Calculated properties

Al(CH₃)/Mo(111), A = 1.2 nm²
functional: rev-vdW-DF2
remark: at best metastable in rev-vdW-DF2
work function at a coverage of 11.6 per nm²: 4.16 eV
layer-averaged Bader charge of the adsorbates at a surface density of 11.6 nm⁻²: 0.40 e
work function at a coverage of 12.5 per nm²: 4.07 eV
layer-averaged Bader charge of the adsorbates at a surface density of 12.5 nm⁻²: 0.39 e

NiAl in Pm-3m, No. 221, freestanding 0.74-nm-thick (111)-oriented thin film, 9 atomic planes thick, aluminum outermost on each side
functional: PBEsol on rescaled r2SCAN geometries
remark: this method missed its lab check on elements' work functions
work function Φ: 4.38 eV

CO* adlayer on HfSi(210) (Si termination, b < c < a), A = 1.07 nm²
functional: rev-vdW-DF2
remark: a forced packing, past saturation
work function at a coverage of 15.0 per nm²: 6.36 eV
layer-averaged Bader charge of the adsorbates at a surface density of 15.0 nm⁻²: -0.38 e

RuAl in Pm-3m, free-standing 2.95 nm thick (110) film, 14 atomic layers, with 7.9 O atoms/nm² adsorbed in an ordered layer on the top face
functional: PBEsol on rescaled r2SCAN geometries
remark: this method missed its lab check on elements' work functions
WF (avg. of top and bottom faces): 5.29 eV

C₆H₆ adlayer on Al-terminated Al₃Ti(110), A = 1.87 nm²
functional: rev-vdW-DF2
work function at a coverage of 0.5 per nm²: 4.08 eV
layer-averaged Bader charge of the adsorbates at a surface density of 0.5 nm⁻²: -0.04 e
work function at a coverage of 1.1 per nm²: 3.95 eV
layer-averaged Bader charge of the adsorbates at a surface density of 1.1 nm⁻²: -0.05 e
work function at a coverage of 1.6 per nm²: 3.87 eV
layer-averaged Bader charge of the adsorbates at a surface density of 1.6 nm⁻²: -0.05 e

layer of adsorbed OH on N-terminated ε-TaN(10-11), A = 1.12 nm²
functional: rev-vdW-DF2
work function at a coverage of 0.9 per nm²: 4.04 eV
layer-averaged Bader charge of the adsorbates at a surface density of 0.9 nm⁻²: -0.65 e
work function at a coverage of 3.6 per nm²: 3.71 eV
layer-averaged Bader charge of the adsorbates at a surface density of 3.6 nm⁻²: -0.65 e
work function at a coverage of 5.4 per nm²: 3.60 eV
layer-averaged Bader charge of the adsorbates at a surface density of 5.4 nm⁻²: -0.63 e

CoAl in Pm-3m, No. 221, freestanding 1.4-nm-thick (110)-oriented thin film, 7-layer slab
functional: r2SCAN on rescaled PBEsol geometries
remark: this method missed its lab check on elements' work functions
work function Φ: 4.91 eV

layer of adsorbed (CH₃)₃CN on Mo/Si-terminated tetragonal MoSi₂(110), A = 1.61 nm²
functional: rev-vdW-DF2
work function at a coverage of 0.6 per nm²: 4.03 eV
layer-averaged Bader charge of the adsorbates at a surface density of 0.6 nm⁻²: -1.39 e
work function at a coverage of 1.2 per nm²: 3.70 eV
layer-averaged Bader charge of the adsorbates at a surface density of 1.2 nm⁻²: -1.39 e
work function at a coverage of 1.9 per nm²: 3.44 eV
layer-averaged Bader charge of the adsorbates at a surface density of 1.9 nm⁻²: -1.40 e

pseudomorphic Ti film on Ir(110), 1 ML coverage
functional: r2SCAN+rVV10
WF: 3.53 eV
shortest bond from the contact layer to a substrate Ir atom: 2.59 Å
average Bader charge of the first-layer atoms: 1.15 e
size of the outermost atomic layer's Hirshfeld spin moment, per atom: 0.83 Bohr magnetons
d-band center of the topmost atomic layer (EF = 0): 0.99 eV

pseudomorphic Ir film on W(110), 3 ML
functional: r2SCAN+rVV10
WF: 5.47 eV
shortest bond from the contact layer to a substrate W atom: 2.68 Å
average Bader charge of the first-layer atoms: -0.40 e
size of the outermost atomic layer's Hirshfeld spin moment, per atom: 0.39 Bohr magnetons
d-band center of the topmost atomic layer (EF = 0): -2.02 eV

coherent epitaxial Mo layer on a one-monolayer-thick WSe₂ sheet, 1 ML coverage
functional: r2SCAN+rVV10
WF: 4.35 eV
shortest bond from the contact layer to a substrate Se atom: 2.43 Å
average Bader charge of the first-layer atoms: 0.41 e
size of the outermost atomic layer's Hirshfeld spin moment, per atom: 0.00 Bohr magnetons
d-band center of the topmost atomic layer (EF = 0): -0.34 eV

an adlayer of NH2 on Al/Ir-terminated IrAl(110), 1.02 nm² cell
functional: rev-vdW-DF2
work function at a coverage of 7.8 per nm²: 2.93 eV
layer-averaged Bader charge of the adsorbates at a surface density of 7.8 nm⁻²: -0.63 e
work function at a coverage of 8.8 per nm²: 3.15 eV
layer-averaged Bader charge of the adsorbates at a surface density of 8.8 nm⁻²: -0.64 e

Pd(110) slab, initially bare, with Cl surface coverage of 2.3 atoms per square nanometre, cell area 0.86 nm²
functional: rev-vdW-DF2//r2SCAN+rVV10
remark: its electronic state is in doubt; r2SCAN+rVV10 missed its lab check on level shifts; r2SCAN+rVV10's magnetism here may be an artefact
WF: 5.63 eV
work function change upon surface modification: 0.59 eV

Rh(111) slab, initially bare, with H surface coverage of 16.1 atoms per square nanometre, cell area 0.75 nm²
functional: r2SCAN+rVV10
remark: r2SCAN+rVV10's magnetism here may be an artefact; this method missed its lab check on level shifts
WF: 5.27 eV
work function change upon surface modification: 0.03 eV

Cu in Fm-3m, No. 225, freestanding 0.21-nm-thick (111)-oriented thin film, 1 ML thick
functional: RPBE on rescaled r2SCAN geometries
remark: this method missed its lab check on elements' work functions
work function Φ: 4.69 eV

one Zn atom on free-standing graphene with a hexavacancy (one ring removed), adsorption site, 66-atom periodic sheet
functional: r2SCAN+rVV10
electron work function at the surface on the atom's side: 4.27 eV

one Rh adatom on freestanding intact graphene with the in-plane lattice expanded by 4% biaxially, adsorption site, 72-atom periodic sheet
functional: r2SCAN+rVV10
electron work function at the surface on the atom's side: 4.22 eV

Ag in Fm-3m, No. 225, free-standing [111] NW (diameter 0.77 nm), 19 atoms in one repeat length
functional: RPBE on rescaled r2SCAN geometries
remark: this method missed its lab check on elements' work functions
work function Φ: 4.08 eV

surface-bound SiCl on the mixed Ni/Si-terminated (111) plane of NiSi, A = 1.16 nm²
functional: rev-vdW-DF2
work function at a coverage of 0.9 per nm²: 5.13 eV
layer-averaged Bader charge of the adsorbates at a surface density of 0.9 nm⁻²: -0.08 e
work function at a coverage of 3.5 per nm²: 5.28 eV
layer-averaged Bader charge of the adsorbates at a surface density of 3.5 nm⁻²: -0.05 e
work function at a coverage of 6.9 per nm²: 5.63 eV
layer-averaged Bader charge of the adsorbates at a surface density of 6.9 nm⁻²: 0.03 e

CH₃O adlayer on the Si/Ti-terminated C54-TiSi₂(131) surface (a < b < c), A = 1.11 nm²
functional: rev-vdW-DF2
remark: the surface itself rearranges; at best metastable in rev-vdW-DF2; may be far too high, as forms that rebuild the surface were set aside
work function at a coverage of 12.7 per nm²: 2.65 eV
layer-averaged Bader charge of the adsorbates at a surface density of 12.7 nm⁻²: -0.78 e
work function at a coverage of 13.6 per nm²: 2.59 eV
layer-averaged Bader charge of the adsorbates at a surface density of 13.6 nm⁻²: -0.76 e

pseudomorphic Ta film on Rh(100), 3 ML
functional: r2SCAN+rVV10
WF: 5.05 eV
shortest bond from the contact layer to a substrate Rh atom: 2.79 Å
average Bader charge of the first-layer atoms: 0.49 e
size of the outermost atomic layer's Hirshfeld spin moment, per atom: 0.00 Bohr magnetons
d-band center of the topmost atomic layer (EF = 0): 1.14 eV

one Ti atom on free-standing monolayer 1H-TaS2 with two S vacancies, one in each face and as close as they can be, where it lands, in a periodic sheet of 46 atoms
functional: rev-vdW-DF2
electron work function at the surface on the atom's side: 5.36 eV

clean (100)-oriented TiN surface, full inhibitor layer of butylphosphonic acid (bound by BuPO3H2 → PC4H10O3* + ½ H2), 5.6 molecules per nm² in a 1.78 nm² surface cell
functional: r2SCAN+rVV10
remark: its electronic state is in doubt
electron work function: 3.18 eV

Al in Fm-3m, free-standing 1.27 nm diameter [111] nanowire, 55 atoms per repeat
functional: r2SCAN meta-GGA
remark: this method missed its lab check on elements' work functions
work function Φ: 4.19 eV